{"compound": "Y7Au2Se2", "space_group": "Imm2", "method": "r2SCAN", "mean Y Bader volume [Å³]": 20.4, "mean Au Bader volume [Å³]": 40.4, "mean Se Bader volume [Å³]": 33.2}
{"compound": "LaTaRh2Sb2", "space_group": "Pmn21", "method": "r2SCAN", "mean La Bader volume [Å³]": 22.2, "mean Ta Bader volume [Å³]": 16.1, "mean Rh Bader volume [Å³]": 21.6, "mean Sb Bader volume [Å³]": 27.2}
{"compound": "In2Mg2LaSr2", "space_group": "#166", "method": "r2SCAN", "mean Sr Bader volume [Å³]": 36.6, "mean La Bader volume [Å³]": 26.8, "mean Mg Bader volume [Å³]": 11.8, "mean In Bader volume [Å³]": 61.7}
{"compound": "Sn2GaY2", "space_group": "#12", "method": "r2SCAN", "mean Y Bader volume [Å³]": 17.9, "mean Ga Bader volume [Å³]": 23.6, "mean Sn Bader volume [Å³]": 34.1}